Calculated properties

We ran harmonic transition-state theory on rev-vdW-DF2 on IrF* dissociation to Ir* and F* on Ir(111) at a preadsorbed Si coverage of 16.5 nm⁻² (cell cross-section 1.03 nm^2) (remark: this method missed its lab check on clean surfaces' barriers; the surface itself rearranges; the layer rearranges into a lower form than its reference; the layer has a lower arrangement that the search missed; counts from the reactant's rearranged layer; the top may be too high, as its layer is in a higher form than the reactant's; the layer is metastable) and found that its decadic logarithm of the forward rate coefficient in s⁻¹ at 200 °C is 9.4, its decadic logarithm of the forward rate coefficient in s⁻¹ at 300 °C is 9.9 and its decadic logarithm of the forward rate coefficient in s⁻¹ at 400 °C is 10.3.

When cyclo[CCCH$_2$CHCHCHCHCH](ads) + O(ads) → cyclo[CCCH$_2$CHCCHCHCH](ads) + OH(ads) on Rh(100) is calculated with harmonic transition-state theory on optB88-vdW//rev-vdW-DF2 (remark: the same calculation in rev-vdW-DF2 missed its lab check on barriers), the log10 of the forward rate coefficient in s⁻¹ per surface site at 200 °C, for unit coverages of the reactants is -1.0, the log10 of the forward rate coefficient in s⁻¹ per surface site at 300 °C, for unit coverages of the reactants is 1.4, the log10 of the forward rate coefficient in s⁻¹ per surface site at 400 °C, for unit coverages of the reactants is 3.1 and the log10 of the backward rate constant in site⁻¹ s⁻¹ at 300 °C and unit coverages is 1.9.

When the reaction Ru(CH2CHCHCH2)(PhEt)* → Ru(CH2CHCHCH)(PhEt)* + H* on Ru(0001) precovered with 7.5 O per nm² (1.59 nm² cell, PhEt: ethylbenzene) is calculated with harmonic transition-state theory on rev-vdW-DF2 (remark: this method missed its lab check on clean surfaces' barriers; an adsorbate's ring lies on the surface, and has nearly left its metal; an adsorbed state may be short-lived; the barrier may be far too high, as the path may not begin at the reactant's lowest pose; may be too fast, as any rise to the separated fragments isn't counted), the decadic logarithm of the forward rate coefficient in s⁻¹ at 200 °C is 5.2, the decadic logarithm of the forward rate coefficient in s⁻¹ at 300 °C is 6.5 and the decadic logarithm of the forward rate coefficient in s⁻¹ at 400 °C is 7.4.

We ran harmonic transition-state theory on rev-vdW-DF2 on the reaction Al(CH3)2* + MoO2I2* → Al(CH3)2I* + MoO2I* on Mo(111) (remark: this method missed its lab check on barriers; a bond is so stretched that an adsorbate may be little more than its pieces; the barrier may be far too high, as the path may not begin at the reactant's lowest pose; the path's real top is probably higher; only an estimate, as no saddle converged) and found that its log10 of the forward rate coefficient in s⁻¹ per surface site at 200 °C, for unit coverages of the reactants is -4.2, its log10 of the forward rate coefficient in s⁻¹ per surface site at 300 °C, for unit coverages of the reactants is -1.4 and its log10 of the forward rate coefficient in s⁻¹ per surface site at 400 °C, for unit coverages of the reactants is 0.7.